## UWN4 in P4/mmm, no. 123
DFT-PBEsol results
cell volume per atom: 10.7 A^3/atom